compound, space group, case, theory, result
C2 Ti1 W1, #25, "neutral carbon vacancy defect (Vac_C) (next to 4 Ti and 2 W), 32-atom cell, from the pure elements", GGA-PBEsol, defect formation enthalpy ΔH_f 0.37 eV
Cs2K3CuBi2, R3m, -, HSE, calculated VBM–CBM gap 0.89 eV
Fe5 Ga1 V4, #123, "(110) facet, 4.0 Å film", PBEsol+DMFT, largest long-lived d-shell local moment in the paramagnetic state 0.579 μB; largest instantaneous d-shell magnetic moment 1.914 μB; mass enhancement factor 1.521
ZrOsAs, P31m, "neutral Zr-on-Os antisite, 27-atom cell", r²SCAN, density of states within about 0.4 eV of the Fermi energy 0.451 states/eV per atom
Al1 As2 Ga3 P2, #139, -, GGA-PBEsol, bulk elastic modulus 91 GPa
beta-tungsten monoboride, #63, "boron-site phosphorus (P_B), 25% P", WC, density of states within about 0.4 eV of the Fermi energy 0.424 states/eV per atom
HfZrNb2Sn2, I4mm, "(100) surface, 4.0 Å film", r²SCAN, work function 4.05 eV
gadolinium orthovanadate, #88, "(001) facet, 8.5 Å film", HSE12s, EA 3.95 eV
Mo1 Ti2, #139, -, BEEF-vdW, density of states within about 0.4 eV of the Fermi energy 1.576 states/eV per atom
ordered In0.25Al0.75N, #160, -, GGA-PBEsol, formation energy -1.00 eV atom⁻¹
Al1 Ca1 Si1, #109, -, HSE, density of states within about 0.4 eV of the Fermi energy 0.285 states/eV per atom
Heusler ScPd2In, -, "(110) facet, 6.9 Å film", HISS, calculated VBM–CBM gap 0.00 eV
Br1 Po1 Sb1, #156, "2D sheet, 2 layers", r²SCAN+D3(BJ), mean nearest-neighbor separation 3.035 Å; thickness between the outermost atoms 10.17 Å; mean interlayer d-spacing 6.612 Å
H1 K1 Sn1, #40, "(100) facet, 9.3 Å film", GGA-PBEsol, EA 2.90 eV
CaY2ZrO6, R3, "Ba substituting for Y (site 2 of 2), 1 in 8", HSE12s, calculated width of the largest electronic gap close to E_F 5.815 eV; calculated E_gap (HOMO-LUMO) 0.232 eV; total magnetization of the cell 1 μB; largest single-site spin moment (m_max) 0.243 μB
Mg2 O7 Ta2, #2, "(010) facet, 15.4 Å film", HSE, calculated VBM–CBM gap 5.55 eV